DFT results

amorphous InGaZnO4 of low density (5.53 g/cm³), In atom (neighbours O at 2.10, 2.10, 2.13, 2.18 and 2.21 Å; nearest metal Ga at 2.91 Å; 4.75 Å from the defect) at an O vacancy (charge +1; the missing O was bonded to 2 In and 1 Ga; nearest metals In at 2.0 Å, Ga at 2.0 Å, In at 2.7 Å, Ga at 2.9 Å and Zn at 3.3 Å) by LAK on r2SCAN geometries (remark: a learned potential made the glass; this form is never the stable one in HSE06) → s-projected atomic spin population (PAW sphere) 0.003 electrons, p component of the local spin magnetization in the PAW sphere 0.003 electrons, on-site d spin population (PAW sphere) 0.001 electrons